DFT results

Task: estimate the transition-state theory on ωB97M-V//r2SCAN+rVV10 result for the reaction CoCp(CO)2 → Co(C5H5)(CO)* + CO (CoCp(CO)2 = dicarbonyl(cyclopentadienyl)cobalt) on methyl-functionalized amorphous SiO2 (model of SiOCH) with 2.8 Si-CH3/nm² and 1.4 OH/nm² (1.45 nm² cell, gas at 10 Pa) (remark: r2SCAN+rVV10 missed its lab check on sticking probabilities; one patch of a glass that a learned potential made; the slab may have a lower form; with estimated vibrations).
Answer: log10 of the first-order rate constant for reaction of the adsorbed species, in s⁻¹, at 250 °C -4.3

Task: estimate the transition-state theory on ωB97M-V//r2SCAN+rVV10 result for the reaction PCl3 → PCl2* + Cl* on a-Al2O3 with a surface OH coverage of 7.2 per nm² (1.11 nm² cell, gas at 10 Pa) (remark: r2SCAN+rVV10 missed its lab check on sticking probabilities; a lower path may exist; includes a surface proton's move; one patch of a glass that a learned potential made; the slab has a lower form; with estimated vibrations).
Answer: log10 of the first-order rate constant for reaction of the adsorbed species, in s⁻¹, at 250 °C 0.0

Task: estimate the transition-state theory on HSE06-D3(BJ)//r2SCAN+rVV10 result for the reaction Si-H* + BuSH → Si-SBu* + H2 (BuSH = butanethiol) on Si(100)-(2×1), with one H on each dimer atom (1.18 nm² cell, gas at 10 Pa) (remark: r2SCAN+rVV10 missed its lab check on sticking probabilities; with estimated vibrations).
Answer: log10 of the first-order rate constant for reaction of the adsorbed species, in s⁻¹, at 250 °C -3.6

Task: estimate the transition-state theory on ωB97M-V//r2SCAN+rVV10 result for the reaction butanal → C4H7O* + H* (as an enolate) on hydroxylated monoclinic ZrO2 (-111) surface with a bridging OH density of 4.5 nm⁻² (1.33 nm² cell, gas at 10 Pa) (remark: r2SCAN+rVV10 missed its lab check on sticking probabilities; includes a rearrangement of the surface; with estimated vibrations).
Answer: log10 of the first-order rate constant for reaction of the adsorbed species, in s⁻¹, at 250 °C 5.4